| Crystal | Symmetry | System | Theory | Remark | Result |
|---|---|---|---|---|---|
| Re | P6_3/mmc, no. 194 | - | DFT-r2SCAN | not checked against measurements | ballistic conductance per cross-sectional area of the bulk crystal for [2-1-10] transport at 300 K 1.11 ×10¹⁵ S/m² |
| single H atom inserted into amorphous Cu60Zr40 | - | avg. over cells, lowest-energy site occupancy 1/2, equilibrium with H2 (ideal gas) | RPBE on rescaled r2SCAN geometries | the same calculation in r2SCAN missed its lab check on diffusion barriers; a learned potential made the glass | log10 gas pressure (bar, 25 °C) -15.0; log10 gas pressure (bar, 100 °C) -10.6; log10 gas pressure (bar, 400 °C) -2.7 |
| non-crystalline In-Zn oxide of metal composition In:Zn = 1:1 | - | O atom (bonded to 3 In and 1 Zn at 2.09 to 2.22 Å), defect-free, melt-quenched sample 6 | HSE06 on r2SCAN geometries | such values missed their lab check; a learned potential made the glass | C_Q (e²qQ/h) of ¹⁷O -3.30 MHz |
| the gas-phase abstraction Ir(cod)Cp + CH3 → Ir(cyclo[CH2CH2CHCHCH2CHCHCH])Cp + CH4 | - | cod: 1,5-cyclooctadiene | ωB97X-D3(BJ) | - | S(TS) − S(separated reactants) at 298 K and 1 bar on the doublet spin surface -137.5 J/(mol K); ΔZPVE from the separated reactants to the doublet TS -3.3 kJ mol⁻¹ |